First-principles data

crystal & system & functional & remark & log₁₀ of the uptake selectivity ratio, oxidized W over SiO$_2$, at 250 °C & log₁₀ of the uptake selectivity ratio, oxidized W over SiO$_2$, at 350 °C \\
\hline
a-WO$_3$ vs. a-SiO$_2$ substrate pair (the former modeling W native oxide with 4.1 OH/nm², the latter with 4.1 OH/nm²) & initial uptake of (ethylcyclopentadienyl)(pyrrolyl)ruthenium with no inhibitor, gas-phase precursor at a pressure of 10 Pa & transition-state theory on rev-vdW-DF2//r²SCAN+rVV10 (no better than guessing on published processes) & this method missed its lab check on sticking probabilities; first steps on ideal surfaces, not a film's selectivity; one patch of a glass that a learned potential made; the slab has a lower form; this approach missed its lab check on selectivity; uptake on SiO2 is rough & 5.6 & 4.6 \\